As$_2$Te$_2$S (#166) was studied in optB86b-vdW, where its crystallographic density D$_x$ equals 5.69 g/cc and its signed distance to the hull of all other phases (positive above) equals -7 meV atom⁻¹. Within r²SCAN+rVV10, Hg$_9$O$_2$F$_{14}$ (#147) is found to have a crystallographic density D$_x$ of 9.22 g/cc, a signed distance to the hull of all other phases (positive above) of 19 meV atom⁻¹ and a cohesive energy (E$_{coh}$) of 2.45 eV atom⁻¹. As measured, Cu2ZnSiSe4 (orthorhombic wurtz-stannite, Pmn21) has a density of 5.22 g/cm³ (observed). Within DFT (r2SCAN), Cu$_2$ZnSiSe$_4$ (#113) is found to have a crystallographic density D$_x$ of 5.26 g/cc, a signed distance to the hull of all other phases (positive above) of 21 meV atom⁻¹ and a cohesive energy (E$_{coh}$) of 3.48 eV atom⁻¹. Within r²SCAN+rVV10, Ca7YCu6O12Cl4 (Amm2) is found to have a crystallographic density D$_x$ of 4.46 g/cc, a signed distance to the hull of all other phases (positive above) of 22 meV atom⁻¹, a cohesive energy (E$_{coh}$) of 5.09 eV atom⁻¹ and a DOS at E$_F$ of 0.09 per eV per atom. Within DFT (r2SCAN), YCoSi$_2$ (#63) is found to have a crystallographic density D$_x$ of 5.26 g/cc, a signed distance to the hull of all other phases (positive above) of -6 meV atom⁻¹, a cohesive energy (E$_{coh}$) of 5.29 eV atom⁻¹ and a DOS at E$_F$ of 0.44 per eV per atom. Mo$_3$Co$_2$Si$_3$ (#6) was studied in DFT (r2SCAN), where its crystallographic density D$_x$ equals 8.18 g/cc, its signed distance to the hull of all other phases (positive above) equals 77 meV atom⁻¹, its cohesive energy (E$_{coh}$) equals 5.39 eV atom⁻¹ and its DOS at E$_F$ equals 0.52 per eV per atom. KCuIn2S4 (I-42m) was studied in DFT (PBEsol), where its crystallographic density D$_x$ equals 3.81 g/cc and its signed distance to the hull of all other phases (positive above) equals 130 meV atom⁻¹. ZrTeF2 (P4/nmm) was studied in DFT (r2SCAN), where its crystallographic density D$_x$ equals 5.82 g/cc, its signed distance to the hull of all other phases (positive above) equals 104 meV atom⁻¹ and its cohesive energy (E$_{coh}$) equals 5.25 eV atom⁻¹. Within DFT (r2SCAN), Na$_9$CaZr$_{24}$N$_{36}$ (#2) is found to have a crystallographic density D$_x$ of 5.23 g/cc, a cohesive energy (E$_{coh}$) of 6.18 eV atom⁻¹ and a DOS at E$_F$ of 0.219 per eV per atom. Within r²SCAN+rVV10, ordered In$_{0.5}$Ga$_{0.5}$As (#112) is found to have a crystallographic density D$_x$ of 5.51 g/cc, a signed distance to the hull of all other phases (positive above) of 16 meV atom⁻¹ and a cohesive energy (E$_{coh}$) of 3.33 eV atom⁻¹. Within r²SCAN+rVV10, HgCd$_{35}$Te$_{28}$Se$_8$ (#115) is found to have a crystallographic density D$_x$ of 5.84 g/cc, a signed distance to the hull of all other phases (positive above) of 40 meV atom⁻¹ and a cohesive energy (E$_{coh}$) of 2.44 eV atom⁻¹. Th$_4$Co$_5$AlSi$_{14}$ (#79) was studied in DFT (r2SCAN), where its crystallographic density D$_x$ equals 6.77 g/cc, its signed distance to the hull of all other phases (positive above) equals 97 meV atom⁻¹, its cohesive energy (E$_{coh}$) equals 5.33 eV atom⁻¹ and its DOS at E$_F$ equals 0.38 per eV per atom. Within r²SCAN+U+rVV10, Ni2GeRe2TeO14 (P-31c) is found to have a crystallographic density D$_x$ of 6.04 g/cc and a signed distance to the hull of all other phases (positive above) of 18 meV atom⁻¹. Sr$_{10}$As$_2$Se$_7$ (#2) was studied in DFT (r2SCAN), where its crystallographic density D$_x$ equals 4.32 g/cc, its signed distance to the hull of all other phases (positive above) equals 22 meV atom⁻¹ and its cohesive energy (E$_{coh}$) equals 4.27 eV atom⁻¹. Within r²SCAN+rVV10, KYHfTiO$_6$ (#14) is found to have a crystallographic density D$_x$ of 5.77 g/cc, a signed distance to the hull of all other phases (positive above) of 8 meV atom⁻¹ and a cohesive energy (E$_{coh}$) of 6.89 eV atom⁻¹. Within r²SCAN+U, Mg$_8$Ta$_4$O$_{17}$ (#5) (ISPIN = 1) is found to have a crystallographic density D$_x$ of 6.15 g/cc.